DFT results

compound & space group & system & functional & remark & result \\
\hline
Ir & Fm-3m & C migration by the interstitial mechanism & r2SCAN+rVV10 on rescaled r2SCAN geometries & the same calculation in r2SCAN missed its lab check on diffusivities & migration barrier for 3D diffusion without ZPE correction 1.58 eV; migration energy E$_{m}$ for three-dimensional diffusion including r2SCAN ZPE 1.57 eV \\
Mo & Im$\bar{3}$m & diffusion of interstitial S & r2SCAN+rVV10 on rescaled r2SCAN geometries & not checked against measurements; the barrier differs much at the rougher settings that chose the path & migration barrier for 3D diffusion without ZPE correction 0.26 eV; migration energy E$_{m}$ for three-dimensional diffusion including r2SCAN ZPE 0.24 eV \\
AlTi & P4/mmm & diffusion of interstitial C & r2SCAN meta-GGA & not checked against measurements; run without spin, though r2SCAN would give the crystal moments; reaching this path from the most stable site may cost more & migration barrier for 3D diffusion without ZPE correction 2.69 eV; ZPE-corrected migration barrier for 3D diffusion 2.65 eV \\
Al & Fm$\bar{3}$m & diffusion of interstitial F & r2SCAN meta-GGA & not checked against measurements & migration barrier for 3D diffusion without ZPE correction 0.58 eV; ZPE-corrected migration barrier for 3D diffusion 0.58 eV \\
AlMo$_{3}$ & Pm$\bar{3}$n & diffusion of interstitial F & r2SCAN meta-GGA & not checked against measurements & migration barrier for 3D diffusion without ZPE correction 0.42 eV; ZPE-corrected migration barrier for 3D diffusion 0.40 eV \\
TiAl3 & I4/mmm & F migration by the interstitial mechanism & RPBE on rescaled r2SCAN geometries & not checked against measurements & migration barrier for 3D diffusion without ZPE correction 0.62 eV; migration energy E$_{m}$ for three-dimensional diffusion including r2SCAN ZPE 0.61 eV \\
Rh & Fm$\bar{3}$m & diffusion of interstitial He & r2SCAN+rVV10 on rescaled r2SCAN geometries & not checked against measurements & migration barrier for 3D diffusion without ZPE correction 0.17 eV; migration energy E$_{m}$ for three-dimensional diffusion including r2SCAN ZPE 0.13 eV \\
Ti & P6$_{3}$/mmc & diffusion of interstitial F & PBEsol on rescaled r2SCAN geometries & not checked against measurements & migration barrier for 3D diffusion without ZPE correction 1.40 eV; migration energy E$_{m}$ for three-dimensional diffusion including r2SCAN ZPE 1.39 eV \\
TiN & Fm-3m & H migration by the interstitial mechanism & RPBE on rescaled r2SCAN geometries & not checked against measurements & migration barrier for 3D diffusion without ZPE correction 0.36 eV; migration energy E$_{m}$ for three-dimensional diffusion including r2SCAN ZPE 0.29 eV \\
NbC & Fm-3m & H migration by the interstitial mechanism & r2SCAN meta-GGA & not checked against measurements; the barrier differs much at the rougher settings that chose the path & migration barrier for 3D diffusion without ZPE correction 0.54 eV; ZPE-corrected migration barrier for 3D diffusion 0.41 eV \\
ScAl$_{3}$ & Pm$\bar{3}$m & diffusion of interstitial I, stable configuration: substitutional I on the Al sublattice plus the ejected Al atom & r2SCAN meta-GGA & not checked against measurements; the small cell strains the interstitial, raising its energy; the small cell strains the saddle, raising its energy & migration barrier for 3D diffusion without ZPE correction 1.34 eV; ZPE-corrected migration barrier for 3D diffusion 1.34 eV \\
Al$_{2}$Cu & I4/mcm & diffusion of interstitial O & PBEsol on rescaled r2SCAN geometries & not checked against measurements & migration barrier for 3D diffusion without ZPE correction 1.86 eV; migration energy E$_{m}$ for three-dimensional diffusion including r2SCAN ZPE 1.84 eV \\
TaN & P$\bar{6}$m2 & diffusion of interstitial B, stable configuration: substitutional B on the N sublattice plus the ejected N atom & PBEsol on rescaled r2SCAN geometries & not checked against measurements; the path seems to pass a lower site, so the real barrier is higher; reaching this path from the most stable site may cost more & migration barrier for 3D diffusion without ZPE correction 3.15 eV; migration energy E$_{m}$ for three-dimensional diffusion including r2SCAN ZPE 3.14 eV \\
HfN & Fm-3m & H migration by the interstitial mechanism & PBEsol on rescaled r2SCAN geometries & not checked against measurements & migration barrier for 3D diffusion without ZPE correction 1.46 eV; migration energy E$_{m}$ for three-dimensional diffusion including r2SCAN ZPE 1.43 eV \\
ZrN & Fm$\bar{3}$m & diffusion of interstitial Cl, stable configuration: substitutional Cl on the N sublattice plus the ejected N atom & RPBE on rescaled r2SCAN geometries & not checked against measurements; the small cell strains the interstitial, raising its energy; the small cell strains the saddle, raising its energy & migration barrier for 3D diffusion without ZPE correction 1.96 eV; migration energy E$_{m}$ for three-dimensional diffusion including r2SCAN ZPE 1.95 eV \\
AlNi$_{3}$ & Pm$\bar{3}$m & diffusion of interstitial F & r2SCAN+rVV10 on rescaled r2SCAN geometries & not checked against measurements; run without spin, though r2SCAN would give the crystal moments & migration barrier for 3D diffusion without ZPE correction 0.49 eV; migration energy E$_{m}$ for three-dimensional diffusion including r2SCAN ZPE 0.45 eV \\
Ni$_{2}$Si & Pnma & diffusion of interstitial C & r2SCAN meta-GGA & not checked against measurements & migration barrier for 3D diffusion without ZPE correction 1.46 eV; ZPE-corrected migration barrier for 3D diffusion 1.43 eV \\
TaC & Fm$\bar{3}$m & diffusion of interstitial O & RPBE on rescaled r2SCAN geometries & not checked against measurements & migration barrier for 3D diffusion without ZPE correction 0.88 eV; migration energy E$_{m}$ for three-dimensional diffusion including r2SCAN ZPE 0.84 eV \\
NiSi & Pnma & diffusion of interstitial B & r2SCAN meta-GGA & not checked against measurements; a lower path may have been missed & migration barrier for 3D diffusion without ZPE correction 1.49 eV; ZPE-corrected migration barrier for 3D diffusion 1.50 eV \\
TiSi & Pnma & B migration by the interstitial mechanism & r2SCAN meta-GGA & not checked against measurements & migration barrier for 3D diffusion without ZPE correction 2.02 eV; ZPE-corrected migration barrier for 3D diffusion 2.00 eV \\
Cu & Fm$\bar{3}$m & diffusion of interstitial P & r2SCAN+rVV10 on rescaled r2SCAN geometries & not checked against measurements & migration barrier for 3D diffusion without ZPE correction 0.65 eV; migration energy E$_{m}$ for three-dimensional diffusion including r2SCAN ZPE 0.63 eV \\
Co & P6$_{3}$/mmc & diffusion of interstitial O, FM spin configuration & r2SCAN on rescaled RPBE geometries & the same calculation in RPBE missed its lab check on diffusivities; this functional tends to overestimate metals' moments & migration barrier for 3D diffusion without ZPE correction 0.93 eV; activation energy for three-dimensional migration including RPBE zero-point energy 0.92 eV \\
Os & P63/mmc & H migration by the interstitial mechanism & RPBE on rescaled r2SCAN geometries & the same calculation in r2SCAN missed its lab check on activation energies & migration barrier for 3D diffusion without ZPE correction 0.68 eV; migration energy E$_{m}$ for three-dimensional diffusion including r2SCAN ZPE 0.75 eV \\
IrO2 & P42/mnm & H migration by the interstitial mechanism & RPBE on rescaled r2SCAN geometries & not checked against measurements & migration barrier for 3D diffusion without ZPE correction 1.66 eV; migration energy E$_{m}$ for three-dimensional diffusion including r2SCAN ZPE 1.58 eV \\